First-principles data

We ran DFT-r2SCAN on Pb₅Sn₃S₂Se₄Te₂ [I4/mmm] (remark: doubtful: the cell and its end members may not have kept one structure) and found that its energy of mixing ΔE_mix (reference states: Sn₄SSe₂Te and Pb₄SSe₂Te, both in space group P4/mmm) is 9.336 meV atom⁻¹.
We ran BEEF-vdW on Zn₅AuNi₆(0 0 1) surface [P2/m] (12.5 Å thin film) (remark: doubtful: it includes the strain energy of another functional's geometry) and found that its surface energy per unit area is 1.35 J/m^2.
We ran DFT-PBEsol on RuCaBa₂O₆ [Fm-3m] (remark: not the ground state) and found that its lowest q = 0 optical phonon frequency ν_opt (minus sign if imaginary) is -57.76 1/cm.
We ran DFT-PBEsol on NbTaHf₂O₈ [Cmm2] (remark: without LO-TO splitting) and found that its ω_max(Γ) is 675 1/cm.
When a freestanding sheet of OsLi₂Cl₆ [R-3] (2 ML) is calculated with rVV10, the magnetic moment per atom is 0.22 Bohr magnetons per atom.
We ran DFT-HSE06 on a neutral Zn monovacancy (V_{Zn}) (5-fold site) in AlZn₃Pd₄Sr₂ [P-4m2] (periodic cell with 30 atoms) and found that its density of states within about 0.4 eV of the Fermi energy is 0.311 states/eV per atom.
When a (100)-oriented film of ZrScMg (thickness: approx. 8 Å) is calculated with DFT-r2SCAN, the work function is 3.15 eV.
When Mo substituting for Cr in CrRh7 [Fm-3m] (1 in 4) is calculated with PBEsol+DMFT, the maximum dynamically screened moment of a d shell in the paramagnetic state is 2.784 Bohr magnetons and the largest instantaneous d-electron local moment is 3.268 Bohr magnetons.
We ran DFT-PBEsol on Th₂NAsO [P2/m] and found that its lattice parameter a is 6.950 angstrom, its unit cell dimension b is 4.011 angstrom, its cell length c is 6.951 angstrom, its volumetric mass density is 9.754 g/cc, its average distance from each atom to its closest neighbor is 2.500 angstrom and its interaxial angle β in the conventional cell is 90.06 °.
When Mo₂As₂P [Cm] is calculated with DFT-PBEsol, the density of states within about 0.4 eV of the Fermi energy is 0.416 states/eV per atom and the energy of mixing ΔE_mix (reference states: Mo₂P₃ and Mo₂As₃, both in space group C2/m) is 6.601 meV atom⁻¹.
When neutral interstitial Fe (Feᵢ) in FeTi₃ [Cmcm] (supercell of 24 atoms, under iron-rich conditions) is calculated with DFT-r2SCAN, the energy of formation is 1.55 eV.
When P substituting for S (3-fold site) in SrMo6S8 [R-3] (1 in 16) is calculated with DFT-r2SCAN, the density of states within about 0.4 eV of the Fermi energy is 0.475 states/eV per atom.
When Pt replacing Cu (Pt_{Cu}) (9-fold site) in Sn₂Cu₄Sc₃ [P31m] (1 out of 12) is calculated with r2SCAN+rVV10, the density of states within about 0.4 eV of the Fermi energy is 0.552 states/eV per atom.
We ran DFT-r2SCAN on Ru₂Ba₃O₈ [R-3m] and found that its enthalpy of formation is -2.03 eV per atom.
We ran DFT-r2SCAN on Sn₄AuSb₂ [C2/m] and found that its minimum distance between any two atoms is 2.676 angstrom.
When ZnMnF₄(0 1 0) surface [P2₁/c] (7.2 Å thin film) is calculated with DFT-r2SCAN (remark: not the ground state), the ionization energy is 6.31 eV.
We ran DFT (LDA) on Sn replacing Al (Sn_{Al}) in AlGaNiRu [Pmmm] (25% Sn substitution) and found that its density of states within about 0.4 eV of the Fermi energy is 0.414 states/eV per atom.
We ran DFT-HSE06 on β-diniobium carbide(11-20) surface (8.1 Å thin film) and found that its theoretical electronic band gap is 0.00 eV. As measured, bulk NbC0.5 (alloy, orthorhombic) has a band gap of 0 eV (a metal, no gap).
When O replacing N (O_{N}) (site 5 of 8) in In₃Sc₄YN₈ [Pm] (1 out of 16) is calculated with r2SCAN+D3(BJ)-ATM, the substitutional energy is -2.31 eV.
When a neutral O monovacancy (V_{O}) (1-fold site) in W₂InScO₈ [P-3m1] (periodic cell with 36 atoms) is calculated with DFT-HSE06, the average outward displacement of the defect's nearest neighbors is 0.313 angstrom and the maximum atomic displacement in the host lattice is 0.313 angstrom.
We ran r2SCAN+D3(BJ)-ATM on a neutral Zn vacancy (6-fold site) in Zn4SnGeO8 [C2/m] (28-atom cell) and found that its total spin moment per cell is 2 Bohr magnetons and its largest local magnetic moment (spin contribution) is 0.416 Bohr magnetons.
When a (100) film of InBiS2 (about 12 Å thick (on the ordered crystal's own axes), with O for the outermost S) is calculated with HISS+SOC, the theoretical electronic band gap is 0.00 eV.
We ran AM05 on Se replacing Cl (Se_{Cl}) in InBaLiCl₆ [P312] (5.56% Se substitution) and found that its total spin moment per cell is 1 Bohr magnetons and its largest local magnetic moment (spin contribution) is 0.536 Bohr magnetons.
We ran PET-OMAD-S+D3(BJ) (machine-learned potential) on Al2Si2P3Br3 [P31m] and found that its cell volume per atom is 23.7 Å³ per atom.